## MoRh2Co(100) slab (I4/mmm), 3.8 Å film
r2SCAN meta-GGA results
D(E) averaged from about 0.2 eV below to about 0.2 eV above EF: 1.050 states/eV per atom
highest spin moment of any atom: 2.042 Bohr magnetons

## inverse Heusler Mn2CoGa(110) slab, 6.0 Å film
HISS results
D(E) averaged from about 0.2 eV below to about 0.2 eV above EF: 0.186 states/eV per atom
spin polarization near EF: 75.76 %
highest spin moment of any atom: 4.167 Bohr magnetons

## V8Mo(100) slab (I4/mmm), 8.9 Å film
r2SCAN+SOC results
D(E) averaged from about 0.2 eV below to about 0.2 eV above EF: 1.093 states/eV per atom

## SrPd2ZnAl (I-4m2)
HSE06 hybrid DFT results
D(E) averaged from about 0.2 eV below to about 0.2 eV above EF: 0.352 states/eV per atom